DFT (r2SCAN) gives tetragonal Hf<sub>2</sub>RuNi [P4/mmm, #123] (keeping the Hf<sub>2</sub>RuRh lattice) a DOS within ~0.2 eV of E<sub>F</sub> of 0.683 states/eV per atom, a ⟨v<sub>F</sub>⟩ of 4.067 10⁵ m/s, a direction-averaged ω<sub>p</sub> of 4.764 eV, a basal-plane Drude plasma energy ħω_p of 4.345 eV, a c-axis Drude plasma frequency of 5.506 eV and an orientation-averaged ρλ product of 10.65 10⁻¹⁶ Ω m². DFT (r2SCAN) gives ZnAu2Al [P63/mmc] a DOS within ~0.2 eV of E<sub>F</sub> of 0.190 states/eV per atom. DFT (r2SCAN) predicts that Cu2In2SnSb [P-4m2] has a DOS within ~0.2 eV of E<sub>F</sub> of 0.322 states/eV per atom, a direction-averaged ω<sub>p</sub> of 6.569 eV, a basal-plane Drude plasma energy ħω_p of 6.497 eV, a c-axis Drude plasma frequency of 6.712 eV, an orientation-averaged ρλ product of 12.60 10⁻¹⁶ Ω m² and a ρ<sub>0λ</sub> within the basal plane of 12.96 10⁻¹⁶ Ω m². r2SCAN+SOC gives rhombohedral YZrAs<sub>2</sub> [R-3m, #166] a DOS within ~0.2 eV of E<sub>F</sub> of 0.416 states/eV per atom and a ⟨v<sub>F</sub>⟩ of 5.930 10⁵ m/s. WC predicts that ThCr2Si2-type SrCo2Si2 [I4/mmm] has a DOS within ~0.2 eV of E<sub>F</sub> of 0.455 states/eV per atom. LAK gives rhombohedral auric bromide [R-3m, #166] a DOS within ~0.2 eV of E<sub>F</sub> of 0.340 states/eV per atom and a ⟨v<sub>F</sub>⟩ of 2.045 10⁵ m/s. vdW-DF2 gives 2H-vanadium(IV) telluride a DOS within ~0.2 eV of E<sub>F</sub> of 0.332 states/eV per atom, a spin polarisation near the Fermi level of 56.54 % and a maximum site-projected spin moment of 1.120 Bohr magnetons. DFT (PBEsol) gives Be2PbS3 [P-3m1] a DOS within ~0.2 eV of E<sub>F</sub> of 0.124 states/eV per atom, a G<sub>VRH</sub> of 39.94 GPa, a modulus of elasticity (Hill average) of 104.4 GPa, a C11 of 132.0 GPa, a C12 of 67.68 GPa and a C13 of 55.69 GPa. hybrid DFT (HSE06) gives tetragonal Mn<sub>2</sub>InGe [I4mm, #107] (remark: doubtful: it relaxed to a cell whose proportions differ from the given one's by over 8%) a DOS within ~0.2 eV of E<sub>F</sub> of 0.447 states/eV per atom, a spin polarisation near the Fermi level of -37.98 % and a maximum site-projected spin moment of 4.295 Bohr magnetons. hybrid DFT (HSE06) gives trigonal BaLaSi<sub>2</sub>Ge<sub>2</sub> [P-3m1, #164] a DOS within ~0.2 eV of E<sub>F</sub> of 0.400 states/eV per atom. hybrid DFT (HSE06) gives Sn4O [Pm-3m] a DOS within ~0.2 eV of E<sub>F</sub> of 0.296 states/eV per atom, a G<sub>VRH</sub> of 15.17 GPa, a modulus of elasticity (Hill average) of 42.16 GPa, a C11 of 99.50 GPa, a C12 of 45.81 GPa and a C44 of 10.15 GPa. LAK gives MoB2 [I41/amd] (on the lattice of TaB2) a DOS within ~0.2 eV of E<sub>F</sub> of 0.456 states/eV per atom. rev-vdW-DF2 predicts that hexagonal Nb<sub>4</sub>ZnAlC<sub>2</sub> [P-6m2, #187] has a DOS within ~0.2 eV of E<sub>F</sub> of 0.446 states/eV per atom. DFT (r2SCAN) predicts that tetragonal AlPt<sub>5</sub>P [P4/mmm, #123] has a DOS within ~0.2 eV of E<sub>F</sub> of 0.136 states/eV per atom. DFT (PBEsol) gives tetragonal WFeIrRh [I-4m2, #119] a DOS within ~0.2 eV of E<sub>F</sub> of 0.692 states/eV per atom, a ⟨v<sub>F</sub>⟩ of 4.286 10⁵ m/s, a spin polarisation near the Fermi level of 0.33 %, a G<sub>VRH</sub> of 158.8 GPa, a modulus of elasticity (Hill average) of 404.5 GPa and a C11 of 411.7 GPa. hybrid DFT (HSE06) gives RuCuAl [Cmcm] a DOS within ~0.2 eV of E<sub>F</sub> of 0.391 states/eV per atom, a G<sub>VRH</sub> of 61.05 GPa, a modulus of elasticity (Hill average) of 164.1 GPa, an isotropic Poisson ratio (VRH) of 0.344, an aggregate compressional wave velocity V<sub>P</sub> of 5.641 km/s and a polycrystalline transverse sound velocity of 2.748 km/s. DFT (LDA) predicts that InCu [P63/mmc] has a DOS within ~0.2 eV of E<sub>F</sub> of 0.441 states/eV per atom and a ⟨v<sub>F</sub>⟩ of 10.30 10⁵ m/s. DFT (PBEsol) gives tetragonal Nb<sub>2</sub>TaMo<sub>3</sub> [P4mm, #99] a DOS within ~0.2 eV of E<sub>F</sub> of 0.596 states/eV per atom, a G<sub>VRH</sub> of 90.79 GPa, a modulus of elasticity (Hill average) of 241.2 GPa, a C11 of 407.4 GPa, a C12 of 153.3 GPa and a C13 of 152.1 GPa. DFT (r2SCAN) gives cubic NbRuRhGa [F-43m, #216] a DOS within ~0.2 eV of E<sub>F</sub> of 1.039 states/eV per atom and a ⟨v<sub>F</sub>⟩ of 2.326 10⁵ m/s. DFT (PBEsol) gives orthorhombic Nb<sub>5</sub>Cr [Cmmm, #65] a DOS within ~0.2 eV of E<sub>F</sub> of 1.270 states/eV per atom, a G<sub>VRH</sub> of 31.26 GPa, a modulus of elasticity (Hill average) of 88.90 GPa, an isotropic Poisson ratio (VRH) of 0.422, an aggregate compressional wave velocity V<sub>P</sub> of 5.162 km/s and a polycrystalline transverse sound velocity of 1.899 km/s. vdW-DF-cx predicts that orthorhombic Ta<sub>2</sub>W<sub>2</sub>CN<sub>3</sub> [Pmm2, #25] has a DOS within ~0.2 eV of E<sub>F</sub> of 0.314 states/eV per atom. LDA (VWN) gives fluorite-type cobalt disilicide [Fm-3m, #225] (biaxially strained by +2% in the (111) plane, cell otherwise fixed) a DOS within ~0.2 eV of E<sub>F</sub> of 0.364 states/eV per atom and a ⟨v<sub>F</sub>⟩ of 7.165 10⁵ m/s. DFT (PBEsol) predicts that cubic CaMg [Pm-3m, #221] has a DOS within ~0.2 eV of E<sub>F</sub> of 0.899 states/eV per atom, a ⟨v<sub>F</sub>⟩ of 5.506 10⁵ m/s, a direction-averaged ω<sub>p</sub> of 5.613 eV and an orientation-averaged ρλ product of 10.76 10⁻¹⁶ Ω m². r2SCAN+rVV10 gives monoclinic NbW<sub>2</sub>S<sub>4</sub>Te<sub>2</sub> [Cm, #8] (at p = 4.5 GPa) a DOS within ~0.2 eV of E<sub>F</sub> of 0.380 states/eV per atom.